Within DFT-PBEsol, the Ge_As defect in TlBPAs [R3m] (7.69% Ge) is found to have a density of states N(E) averaged over approximately EF ± 0.4 eV of 0.177 states/eV per atom.
Within rev-vdW-DF2, the P_Se defect (site 4 of 4) in Hf₃Ta₂S₆Se₄ [P3m1] (1 in 12) is found to have a density of states N(E) averaged over approximately EF ± 0.4 eV of 0.334 states/eV per atom.
Within DFT-PBE, the Ti_Hf defect in HfNbN₂ [P3m1] (1 in 9) is found to have a density of states N(E) averaged over approximately EF ± 0.4 eV of 0.360 states/eV per atom.
The neutral V_N defect (6-fold site) in Zn₃BN₃ [P4/mmm] (28-atom cell) was studied in DFT-PBE, where its density of states N(E) averaged over approximately EF ± 0.4 eV equals 0.101 states/eV per atom.
The O_N defect (next to 3 Nb and 3 Ta) in Ta₂NbN₃ [P6̄m2] (1 in 12) was studied in DFT-PBE, where its density of states N(E) averaged over approximately EF ± 0.4 eV equals 0.110 states/eV per atom.
A neutral Al vacancy in Ti4CdAlC2 [P-6m2] (32-atom cell) was studied in DFT-PBE, where its density of states N(E) averaged over approximately EF ± 0.4 eV equals 0.622 states/eV per atom.
The neutral V_C defect in B1 zirconium monocarbide (32-atom cell) was studied in DFT-PBE, where its density of states N(E) averaged over approximately EF ± 0.4 eV equals 0.226 states/eV per atom.
rhombohedral antimony was studied in DFT (LDA) (remark: doubtful), where its density of states N(E) averaged over approximately EF ± 0.4 eV equals 0.162 states/eV per atom.